Calculated properties

PBEsol with a finer k-mesh on r²SCAN+rVV10 geometries predicts that a shorted capacitor of wurtzite Al0.67Sc0.33N (0001) between Mo(110) electrodes (8 cation planes thick, ordered alloy with zigzag chains of the rarer cation, bcc Mo strained to fit the film, single domain, with 1/3 F added for each outermost cation at its top interface) (remark: not checked against measurements; an interface reacted) has an energy difference between polarization states (up minus down) of -0.08 J/m².

HSE06-D3(BJ)//r²SCAN+rVV10 predicts that the etch step (*O)2SiF2 + H(g) → (*O)SiHF2 + *O• (H• breaking the Si-O back bond, from the Si side; once the site has reacted with 1 HF) on amorphous SiO2 surface bearing 4.1 OH per square nanometer (at a site with one Si that starts bonded to F at 1.57, F at 1.58, O at 1.60 and O at 1.61 Å, whose 1.61 Å bond breaks, 1.45 nm² cell) (remark: not checked against measurements; its electronic state is in doubt; one patch of a glass that a learned potential made; one site of one small amorphous model; other bonds change too; the surface is metastable, as it has a lower form) has an E_rxn (product minus isolated reactants) of 1.87 eV.

ωB97M-V//ωB97X-D3(BJ) predicts that the homogeneous gas reaction Nb(CH3)3Cl2 + Cl → Nb(CH2)(CH3)2Cl2 + HCl (abstraction by Cl) has an Eckart tunneling coefficient of the highest-lying transition state at 100 °C of 1, an Eckart tunneling coefficient of the highest-lying transition state at 200 °C of 1, an Eckart tunneling coefficient of the highest-lying transition state at 300 °C of 1 and an Eckart tunneling coefficient of the highest-lying transition state at 400 °C of 1.

DFT (r2SCAN) gives Ir on In's site in zinc-blende InP [F-43m] (charge +2, atom: In with 4 P at 2.54 to 2.66 Å, 4.1 Å from the defect) a ground-state q_Bader(In) of 0.81 e and a change in In Bader charge relative to the perfect crystal of -0.01 e.

DFT (r2SCAN) gives an In atom (bonded to 6 O; to 5 O without the defect; 2.66 Å from the defect) at an O vacancy (charge +2; the missing O was bonded to 2 In and 1 Ga; nearest metals In at 2.0 Å, Ga at 2.1 Å, In at 2.7 Å, Zn at 3.1 Å and Ga at 3.1 Å) in In-Ga-Zn oxide (amorphous, 4:1:1 metal atomic ratio) (remark: such values missed their lab check, which had only other elements; a learned potential made the glass) a ¹¹⁵In NMR quadrupolar coupling parameter C_Q of -266 MHz and a quadrupole asymmetry parameter η of 0.44.

r²SCAN+rVV10 gives the reaction Ge-S + HBr → Ge-Br + H-S of one molecule with one Ge-S bond in amorphous phase of GeS2 (at one 2.35 Å bond picked for a low transition state, with the attacked Ge bonded to 2 S, and the leaving S to 2 Ge at an angle of 83° to the bond, at the transition state) (remark: a learned potential made the glass) an imaginary wavenumber ν̃‡ with the spectator glass atoms fixed of 86 cm⁻¹, a Ge–S distance (attacked atom to leaving atom) of 2.39 angstrom, a Ge–Br distance (attacked atom to the molecule's Br) of 2.88 angstrom, an internuclear distance r from the transferred H to the Br of the attacking molecule of 1.45 angstrom and a distance between the leaving-group sulfur and the transferring hydrogen of 2.43 angstrom.

DFT (PBEsol) gives Pt2Si [I4/mmm] (in tension along [100], other stresses relaxed) a tensile Cauchy stress σ at a strain of 1% of 1.58 GPa, a tensile Cauchy stress σ at a strain of 2.5% of 3.97 GPa, a tensile Cauchy stress σ at a strain of 5% of 7.71 GPa, a tensile Cauchy stress σ at a strain of 7.5% of 11.6 GPa and a tensile Cauchy stress σ at a strain of 8.8% of 13.4 GPa.

HSE06-D3(BJ)//r²SCAN+rVV10 with a ωB97M-V cluster correction predicts that the etch step (*Ge)Si(OH)3 + H2O(g) → *GeH + Si(OH)4(g) (H2O breaking the last Si-Ge back bond) on Ge(111) with a single hydrogen atom chemisorbed on each first-layer germanium atom (1.25 nm² cell) (remark: not checked against measurements) has an adsorption energy E_ads before reaction (negative = exothermic) of -0.46 eV, an overall reaction energy (isolated reactants to isolated products) of -0.67 eV, an adsorbed product complex energy with respect to the isolated reactants of -0.89 eV and a desorption energy E_des of the volatile product of 0.22 eV.

r²SCAN+rVV10 gives perovskite BaZrO3 with 1 Mg for Zr and 2 Nb for Zr in 8 formula units (lowest arrangement found, stress-free, space group P4/m, pseudocubic axes a ≤ b ≤ c) (remark: this method missed its lab check; its symmetry isn't settled) a soft TO mode frequency for E ∥ a of 109 cm⁻¹, a soft-mode frequency ωs in the b direction of 84 cm⁻¹, a polar soft-mode frequency ωSM along c of 84 cm⁻¹, a fraction of the a-axis ionic permittivity due to the soft mode of 0.45, a soft-mode fraction of the ionic dielectric constant along b of 0.13 and a fraction of the c-axis ionic permittivity due to the soft mode of 0.13.

HSE06 ΔSCF on r²SCAN+rVV10 geometries predicts that a Cl atom (in Cl4Ta; bonded to Ta; one of 2 alike) of reacted TaCl5 (split into Cl4Ta (on Hf and O) and Cl (on Hf)) on clean monoclinic HfO2(001) surface (coverage 0.95 per nm²) (remark: its lab check passed, but had no case like this; the surface is metastable, as it has a lower form; other products may be lower) has an EB(Cl 2p3/2) (adsorbate-free surface E_vac = 0, calibrated to one experimental line) of 204.00 eV.

LAK on r²SCAN geometries predicts that an O atom (bonded to 1 In, 2 Ga and 1 Zn; to 1 In, 1 Ga and 2 Zn without the defect; 3.72 Å from the defect) at an O vacancy (charge +2; the missing O was bonded to 2 Ga and 1 Zn; nearest metals Ga at 2.0 Å, Zn at 2.5 Å, Zn at 3.1 Å, Ga at 3.2 Å and Zn at 3.4 Å) in In-Ga-Zn oxide (amorphous, 1:3:6 metal atomic ratio) (remark: such values missed their lab check; a learned potential made the glass; includes a lasting rearrangement of the glass) has a nuclear quadrupole coupling constant C_Q of ¹⁷O of 2.46 MHz.

DFT (r2SCAN) predicts that an In atom (with a share of the trapped electrons; neighbours O at 2.08, 2.14, 2.23 and 2.28 Å; nearest metal In at 2.76 Å; 2.11 Å from the defect) at an O vacancy with one H 3.6 Å away (charge -1; as H on metal; the missing O was bonded to 2 In and 1 Zn; the metals nearest to the vacant site are In at 1.6 Å, In at 2.1 Å, In at 2.2 Å, Zn at 2.6 Å and Zn at 3.1 Å) in In-Ga-Zn oxide (amorphous, 3:1:1 metal atomic ratio) (remark: not checked against measurements; a learned potential made the glass; it may ionize in a larger cell; metals trap two of the electrons, and in HSE06 such forms are almost never as stable as charge +1; without the cell's charged background, about 0.2 eV higher per unit of positive charge; with the core hole its sign may differ) has a ΔEB(In 1s, initial state) with respect to the pristine-film In average of 0.22 eV and an initial-state In 1s core-level shift (CLS) from the same atom's binding energy in the pristine structure of 0.11 eV.

r²SCAN ΔSCF on r²SCAN+rVV10 geometries gives an F atom (bonded to Si of the surface; F-surface Si 1.60 Å) of reacted ClF3 (split into Cl (on Si), 2 × F (on Si) and Cl2FSi (with Cl2Si from the slab, with no bond to the surface)) on fully Cl-covered Si(111) (one terminal Cl per top Si) (coverage 0.87 per nm²) (remark: other products may be lower) an EB(F 1s) (adsorbate-free surface E_vac = 0, calibrated to one experimental line) of 690.91 eV.

r²SCAN+rVV10 gives a monolayer of Ga2SSe2 adopting the α-In2Se3 structure, layer sequence Se–Ga–S–Ga–Se from top to bottom (uniform polarization reversal at fixed lattice, at the transition state) (remark: not checked against measurements) a maximum Ga-Se distance for Ga with 6 neighbors of 2.48 angstrom.

rev-vdW-DF2//r²SCAN+rVV10 predicts that the reaction N(surface) + 3 HF(g) → 3 F(surface) + NH3(g) on reconstructed amorphous Si3N4 containing F and NH, after substituting 3 F for each of 5.2 N per nm² (1.16 nm² cell) (remark: not checked against measurements; a rebuilt layer, which a real surface needn't reach; its edge-sharing tetrahedra may be unusually reactive; one patch of a glass that a learned potential made) has a mean differential reaction energy over the range from zero to this coverage of -3.39 eV and an interval-averaged reaction energy (coverage from 3.4/nm² to the current coverage) of -3.17 eV.

LAK on r²SCAN geometries gives a Zn atom (bonded to 4 O; to 5 O without the defect; 2.40 Å from the defect) at an O vacancy (charge +2; the missing O was bonded to 2 In and 2 Zn; nearest metals Zn at 2.3 Å, Zn at 2.4 Å, In at 2.4 Å, In at 2.7 Å and Zn at 2.9 Å) in non-crystalline In-Zn oxide of metal composition In:Zn = 1:5 (remark: such values missed their lab check; a learned potential made the glass) a nuclear quadrupole coupling constant C_Q of ⁶⁷Zn of 18.6 MHz.